According to MACE-MPA-0 (machine-learned potential), Ir5Nb2Ta2 (space group Immm) has a bulk modulus of 270 GPa.

According to SevenNet-0 (machine-learned potential), MnTiO4 (space group P2/c) (remark: not the ground state) has a bulk modulus of 186 GPa.

At the r2SCAN level, CoFe2Si (space group I4/mmm) (remark: doubtful) shows a bulk modulus of 179 GPa.

At the PET-MAD-S 1.6 (machine-learned potential) level, Re6V3Ta2Si (space group Amm2) shows a bulk modulus of 227 GPa.